Simulation summary

crystal & space group & system & method & remark & result \\
\hline
wurtzite gallium nitride & P6₃mc, No. 186 & silver atom occupying a gallium lattice site, charge -2, atom: Ga with 4 N at 1.86 to 1.97 Å, 3.2 Å from the defect & r2SCAN ΔSCF & such values missed their lab check, which had only other elements & core-level Ga 2p binding-energy shift (relative to the perfect crystal) -0.97 eV; initial-state part of the Ga 2p shift (relative to the perfect crystal) -0.95 eV; final-state (screening) part of the Ga 2p shift (relative to the perfect crystal) -0.02 eV \\
amorphous gallium zinc oxide with an atomic Ga:Zn ratio of 5:1 & - & Ga atom (with a share of the trapped electrons; neighbours O at 1.85, 1.90, 1.98 and 2.34 Å; nearest metal Ga at 2.39 Å; 4.15 Å from the defect) at interstitial H (charge -1; as a hydroxyl; nearest metals Ga at 2.4 Å, Zn at 2.5 Å, Zn at 2.5 Å, Ga at 2.6 Å and Ga at 2.7 Å) & HSE06 ΔSCF on r2SCAN geometries & not checked against measurements; a learned potential made the glass; metals trap two of the electrons; includes a lasting rearrangement of the glass; without the cell's charged background, about 0.2 eV higher per unit of positive charge & core-level Ga 2p binding-energy shift (relative to its element's mean in the defect-free film) -0.47 eV \\
amorphous indium gallium oxide with an atomic In:Ga ratio of 3:1 & - & Ga atom (neighbours O at 1.82, 1.86 and 1.87 Å; H at 1.55 Å; nearest metal Ga at 3.03 Å; 1.55 Å from the defect) at an O vacancy holding two H (charge 0; as two H on metals; the missing O was bonded to 2 In and 2 Ga; nearest metals Ga at 1.8 Å, In at 2.3 Å, Ga at 2.5 Å, In at 2.6 Å and Ga at 3.5 Å) & r2SCAN ΔSCF & not checked against measurements; a learned potential made the glass & core-level Ga 2p binding-energy shift (relative to its element's mean in the defect-free film) -0.13 eV \\
amorphous InGaZnO_x (In/Ga/Zn molar ratio 3/2/1) & - & Ga atom (neighbours O at 1.85, 1.91, 1.99, 2.00 and 2.02 Å; nearest metal In at 3.04 Å; 2.62 Å from the defect) at interstitial H (charge +1; as a hydroxyl; nearest metals In at 2.6 Å, In at 2.6 Å, Ga at 2.6 Å, Ga at 2.7 Å and In at 3.0 Å) & r2SCAN ΔSCF & not checked against measurements; a learned potential made the glass; without the cell's charged background, about 0.2 eV higher per unit of positive charge & core-level Ga 2p binding-energy shift (relative to its element's mean in the defect-free film) 0.02 eV \\
amorphous In-Ga oxide (In:Ga = 1:2) & - & Ga atom (neighbours O at 1.86, 1.87 and 1.89 Å; H at 1.52 Å; nearest metal Ga at 3.03 Å; 1.52 Å from the defect) at an O vacancy holding one H (charge -1; as H on metal; the missing O was bonded to 3 Ga; nearest metals Ga at 2.0 Å, Ga at 2.0 Å, Ga at 2.6 Å, In at 3.2 Å and Ga at 3.3 Å) & r2SCAN ΔSCF & not checked against measurements; a learned potential made the glass; metals trap two of the electrons, and in HSE06 such forms are almost never as stable as charge +1; without the cell's charged background, about 0.2 eV higher per unit of positive charge & core-level Ga 2p binding-energy shift (relative to its element's mean in the defect-free film) -0.46 eV \\
amorphous Ga2O3 & - & Ga atom (with a share of the trapped electrons; neighbours O at 1.85, 1.90 and 1.93 Å; nearest metal Ga at 2.47 Å; 3.62 Å from the defect) at interstitial H (charge -1; as a hydroxyl; nearest metals Ga at 2.4 Å, Ga at 2.4 Å, Ga at 2.6 Å, Ga at 2.6 Å and Ga at 2.6 Å) & r2SCAN ΔSCF & not checked against measurements; a learned potential made the glass; metals trap two of the electrons; includes a lasting rearrangement of the glass; without the cell's charged background, about 0.2 eV higher per unit of positive charge & core-level Ga 2p binding-energy shift (relative to its element's mean in the defect-free film) -0.82 eV \\
a-SiO₂-coated a-InGaZnO₄ & - & Ga atom (bonded to 4 O at 1.81 to 1.90 Å; 4.0 Å from the defect's centre; 3.0 Å into the amorphous InGaZnO4 from the interface) at an O vacancy with added H (charge +3; 3.0 Å into the amorphous InGaZnO4 from the interface) in a stack & r2SCAN ΔSCF on HSE06 geometries & atoms' shifts narrowly missed their lab check; one small model of the interface; includes a wider rearrangement of the stack; an unsure alignment; atoms move off their sites; the passivant doesn't stay bonded at the defect & core-level Ga 2p binding-energy shift (relative to the mean line inside the amorphous InGaZnO4 without the defect) -0.02 eV \\
amorphous In-Ga-Zn oxide (In:Ga:Zn = 2:3:1) & - & Ga atom (neighbours O at 1.83, 1.84 and 1.88 Å; H at 1.62 Å; nearest metal Ga at 3.02 Å; 1.62 Å from the defect) at an O vacancy holding one H (charge +1; as H on metal; the missing O was bonded to 1 In and 2 Ga; nearest metals Ga at 1.8 Å, In at 1.9 Å, Ga at 2.8 Å, Ga at 3.3 Å and Ga at 3.4 Å) & r2SCAN ΔSCF & not checked against measurements; a learned potential made the glass; without the cell's charged background, about 0.2 eV higher per unit of positive charge & core-level Ga 2p binding-energy shift (relative to its element's mean in the defect-free film) 0.37 eV \\